* TiZrHfPb₃O₉ (Cm, no. 8): WC calculated band gap 2.75 eV
* hexagonal cadmium telluride, Bi-for-Te substitution, doped with 12.5% bismuth and biaxially strained by -3% in the (0001) plane: GGA-PBE lattice parameter along the a axis 4.535 Å, lattice parameter c 7.942 Å, average distance from the dopant site to its 4 nearest neighbors 2.868 Å, relative change in mean atomic volume 1.327 %
* Pt₄Ir(001) slab (I4/m, no. 87), slab thickness = 5.9 Å: GGA-PBE surface energy per unit area 2.02 J/m^2
* zinc blende mercuric selenide(110) slab, slab thickness = 15.5 Å: PBE+D3(BJ) E_vac − E_VBM 5.25 eV [measured: HgSe (F-43m): ionisation energy = 5.8 eV (photoelectric threshold)]
* Al₂CuRu(110) slab (P4/mmm, no. 123), slab thickness = 4.3 Å: GGA-PBEsol mean nearest-neighbour distance 2.539 Å, slab thickness between the outermost nuclei 2.283 Å, minimum atomic pair distance r_min 2.520 Å
* Ca₆N₂SbAs (Fm-3m, no. 225): HSE06@PBE calculated band gap 1.57 eV
* copper disulfide (Pa-3, no. 205): r²SCAN density of electronic states g(E) within roughly 0.4 eV on either side of the Fermi level 0.498 states/eV per atom
* Sn2Si3C2Ge3 (R3m): PET-MAD-S 1.6 (machine-learned potential) elastic stiffness constant C44 42.64 GPa, Voigt-Reuss-Hill Poisson ratio ν_VRH 0.281, hardness (Vickers, empirical estimate) 6.674 GPa, longitudinal sound speed in the polycrystalline material 5.438 km/s, speed of sound (shear waves, polycrystal) 3.003 km/s, Θ_D (elastic) 372.7 K
* GaIn₂Sb₃ (Pm, no. 6): MACE-MPA-0 (machine-learned potential) shear modulus (VRH average) 19.71 GPa, Hill Young's modulus E_H 51.37 GPa, Voigt-Reuss-Hill Poisson ratio ν_VRH 0.303, hardness (Vickers, empirical estimate) 2.976 GPa, longitudinal sound speed in the polycrystalline material 3.587 km/s, speed of sound (shear waves, polycrystal) 1.907 km/s
* NbTaN₂ (P-6m2, no. 187), neutral interstitial N, 32-atom cell, μ_i = μ_i(pure element): GGA-PBE defect formation energy 4.59 eV
* Nb₂Hf₄CN₅ (P3m1, no. 156): GGA-PBEsol formation energy per atom -1.55 eV atom⁻¹
* hafnium(IV) iodide (P2/c, no. 13): PBE+D3(BJ) formation energy per atom -1.24 eV atom⁻¹ [measured: HfI4 (C2/c): formation enthalpy = -493.7 kJ/mol (298.15 K)]